Computed values

Formula; Symmetry; Case; Functional; Remark; Result
hexagonal Nb6FeBi2; P-62m; -4.5% biaxial strain parallel to (11-20), zero out-of-plane strain; r2SCAN+rVV10+SOC; -; DOS near E_F (about ±0.2 eV) 0.633 states/eV per atom
BaRhSeO6; P312; -; PBEsol; doubtful: the average over energy may be far from the value at the Fermi level itself, and can even change the other way; DOS near E_F (about ±0.2 eV) 0.533 states/eV per atom
Co5AgCu; I4mm; -; PBEsol; -; "DOS near E_F (about ±0.2 eV) 1.096 states/eV per atom; spin polarization ratio near the Fermi energy -72.32 %; maximum site-projected spin moment 1.710 Bohr magnetons"
cubic Hf2Rh6C; Fm-3m; -; PBEsol; -; "DOS near E_F (about ±0.2 eV) 0.649 states/eV per atom; G_VRH 117.8 GPa; E_Hill 306.8 GPa; C11 386.5 GPa; C12 194.5 GPa; C44 135.1 GPa"